First-principles data

PBEsol run on isolated Cu adatom at an Si-alloyed B-type step edge on Cu(111) (Si in alternate edge sites) (remark: the same calculation in r2SCAN+rVV10 missed its lab check on barriers; the added element's arrangement is assumed) finished: hopping barrier on the upper terrace = 0.106 eV, hopping barrier along the step's foot = 0.519 eV, barrier for descending the step by a hop, from its upper edge = 0.346 eV, Ehrlich-Schwoebel barrier by a hop (descent saddle less terrace saddle) = 0.297 eV, barrier for descending the step by exchange, from its upper edge = 0.188 eV, Ehrlich-Schwoebel barrier by exchange (descent saddle less terrace saddle) = 0.138 eV